Calculated properties

formula  theory  remark  result
P-43m Cu3VSe4(110) on P-4m2 InGaP2(112) [zincblende (110)]  r2SCAN+rVV10  -  work per unit area to separate the interface into two free surfaces 0.75 J/m²; interfacial dipole energy 1.34 eV
tetragonal TaAs(001)/tetragonal W5Si3(100)  r2SCAN+rVV10  the work of separation and contact potential missed their lab checks  work per unit area to separate the interface into two free surfaces 2.48 J/m²; V_CPD -0.06 eV
hexagonal CuS(0001)/monoclinic Te2O5(001)  r2SCAN+rVV10  this method failed a lab check: work of separation  work per unit area to separate the interface into two free surfaces 0.53 J/m²
rhombohedral LaAlO3(01-12)/cubic PbTe(100)  r2SCAN+rVV10  -  work per unit area to separate the interface into two free surfaces 0.52 J/m²; interfacial dipole energy -1.52 eV
orthorhombic SrV2O6(101)/tetragonal PdSe(110)  r2SCAN+rVV10  -  work per unit area to separate the interface into two free surfaces 0.33 J/m²; closest atomic contact across the interface 3.15 Å; interfacial dipole energy 0.69 eV
Fm-3m LaTe(100) on P41212 SiO2(001)  r2SCAN+rVV10  this method failed a lab check: work of separation  work per unit area to separate the interface into two free surfaces 0.64 J/m²
SiO2(110) (I-42d)/tetragonal CuInS2(101)  r2SCAN+rVV10  -  work per unit area to separate the interface into two free surfaces 0.61 J/m²; interfacial dipole energy -0.03 eV
orthorhombic SrSnO3(001)/cubic CdTe(110)  r2SCAN+rVV10  -  work per unit area to separate the interface into two free surfaces 0.60 J/m²; interfacial dipole energy -0.43 eV